Computed values

CO2 (#225) / rev-vdW-DF2 / electronic DOS in a window of about ±0.4 eV centered on the Fermi energy: 0.694 states/eV per atom / energy difference ΔE with respect to the Pbcn phase: 3431 meV/atom
Co7Hf (#187) / PBEsol / average volume per atom: 11 Å³/atom
As8Hf3Sc5 (#166) / r2SCAN / calculated energy band gap: 0.0 eV
γ-F6Na2U / SevenNet-l3i5 (machine-learned potential) / shear modulus (VRH average): 18.71 GPa / Hill Young's modulus E_H: 48.43 GPa / ν_VRH: 0.294 / polycrystalline P-wave velocity: 3.570 km/s / transverse sound velocity v_t of the polycrystalline aggregate: 1.927 km/s / Debye temperature Θ_D from the average sound velocity: 262.2 K
NaRbSe2Zn (#15) / r2SCAN / ΔE_f: -1.2 eV per atom
Cd5PbS4Se2 (#156) / PET-OMat-S (machine-learned potential) / average volume per atom: 29 Å³/atom
BiIn2PbZr12 (#202) / PET-MAD-S 1.6 (machine-learned potential) / ΔE_f: -0.3 eV per atom
Ba2CrNbO6 (Fm-3m) / WC (remark: not the ground state) / average volume per atom: 13 Å³/atom
HgPb3S4 (#1) / r2SCAN / ΔE_f: -0.5 eV per atom
CdHfO3 (R3), R3 order with 88% unlike pairs / PBEsol / ΔE_f: -2.5 eV per atom
Co2MnPt9 (#123) / HSE03 / electronic DOS in a window of about ±0.4 eV centered on the Fermi energy: 0.597 states/eV per atom / spin polarization near the Fermi level: -3.92 % / maximum spin magnetic moment on a single atom: 4.337 Bohr magnetons
Pd6CoAl2 (Fmmm) / vdW-DF-C09 / net spin moment: 0.2 μB per atom